At the r²SCAN level, Co₃Ni₃C (P3̄m1) shows a decomposition energy (negative if stable) of 119 meV/atom and a DOS(E_F) of 0.73 per eV per atom.
According to r²SCAN+rVV10, Ti₃NbP₅ (P3m1) has a decomposition energy (negative if stable) of 39 meV/atom, a cohesive energy of 5.48 eV/atom and a DOS(E_F) of 0.33 per eV per atom.
According to r²SCAN, Ag₂Th₂N₂TeSe (P4mm) has a decomposition energy (negative if stable) of 22 meV/atom.
According to r²SCAN, CrWN₂ (Amm2) (remark: with spin-orbit coupling) has a decomposition energy (negative if stable) of 51 meV/atom.
At the r²SCAN level, ordered Sn₀.₆Ge₀.₄ (P3̄) shows a decomposition energy (negative if stable) of 47 meV/atom, a cohesive energy of 3.46 eV/atom and a DOS(E_F) of 0.17 per eV per atom.
According to r²SCAN+rVV10, NiBSb₂ (P4̄m2) has a decomposition energy (negative if stable) of 104 meV/atom and a cohesive energy of 4.25 eV/atom.
According to r²SCAN+rVV10, Lu₂HgSiO₆ (P1̄) has a decomposition energy (negative if stable) of 15 meV/atom and a cohesive energy of 6.20 eV/atom.
At the r²SCAN+rVV10 level, GaMoSbSe₅ (P1) shows a decomposition energy (negative if stable) of 59 meV/atom, a cohesive energy of 3.70 eV/atom and a DOS(E_F) of 0.05 per eV per atom.